First-principles data

tetragonal GeO4Sn [I4_1md], chlorine replacing oxygen, site 8b at 0 0.19 0.73, in the growth that favours it most by r2SCAN with HSE06 band edges (remark: further charges may be stable) -> defect formation energy with E_F halfway between the VBM and CBM 1.32 eV
orthorhombic La4O8Si [Pnma], nitrogen replacing oxygen, site 4c at 0.34 0.25 0.76, in the growth that favours it most by r2SCAN with HSE06 band edges -> defect formation energy with E_F halfway between the VBM and CBM 0.96 eV
monoclinic BaHf2O5 [C2/m], barium self-interstitial, in the growth that favours it most by r2SCAN with HSE06 band edges (remark: further charges may be stable) -> defect formation energy with E_F halfway between the VBM and CBM 0.45 eV
monoclinic Cl2H6MgN2 [C2/m], chlorine-site vacancy, in equilibrium with the phases into which the crystal would decompose by r2SCAN+rVV10 with HSE06 band edges (remark: The perfect crystal gains by a distortion that a defect or a carrier set off in another calculation, so it is probably unstable at 0 K, and these numbers are for the undistorted form) -> defect formation energy with E_F halfway between the VBM and CBM 0.68 eV
rhombohedral In2Se6Zn3 [R3], indium self-interstitial, in the growth that favours it most by r2SCAN+rVV10 with HSE06 band edges (remark: further charges may be stable) -> defect formation energy with E_F halfway between the VBM and CBM 0.72 eV
monoclinic Ba2O8Si3 [P2_1], barium self-interstitial, in the growth that favours it most by r2SCAN with HSE06 band edges (remark: further charges may be stable) -> defect formation energy with E_F halfway between the VBM and CBM 1.41 eV
rhombohedral Lu6O12W [R-3], tungsten on the lutetium site, in the growth that favours it most by r2SCAN with HSE06 band edges (remark: further charges may be stable) -> defect formation energy with E_F halfway between the VBM and CBM -1.43 eV
trigonal Ba5O9Pt2 [P321], oxygen self-interstitial, in the growth that favours it most by r2SCAN with HSE06 band edges (remark: further charges may be stable) -> defect formation energy with E_F halfway between the VBM and CBM 0.66 eV